Simulation summary

At the GGA-PBEsol level, a neutral Al-on-Sb antisite in Ga3AlP3Sb (space group Pmm2) (32-atom cell) (remark: doubtful: the moment doesn't fit the electron count, so bands are partly filled on this k-mesh) shows a cell spin magnetic moment of 0.666 Bohr magnetons and a maximum spin magnetic moment on a single atom of 0.070 Bohr magnetons.
At the GGA-PBEsol level, a neutral Ni vacancy defect (VNi) (site 2 of 3) in Ba6Ni5O15 (space group No. 155) (26 atoms per supercell) shows a cell spin magnetic moment of 2 Bohr magnetons and a maximum spin magnetic moment on a single atom of 0.249 Bohr magnetons.
At the LDA (VWN) level, a substitutional Bi impurity at the Sn site (BiSn) in 2H-S2Sn (substitution level 1/9) (remark: doubtful) shows a cell spin magnetic moment of 0.001 Bohr magnetons and a maximum spin magnetic moment on a single atom of 0.000 Bohr magnetons.
At the r²SCAN level, neutral Ir on the Zn site (IrZn) in F6IrZn (space group No. 148) (32 atoms per supercell) shows a cell spin magnetic moment of 2.998 Bohr magnetons and a maximum spin magnetic moment on a single atom of 0.580 Bohr magnetons.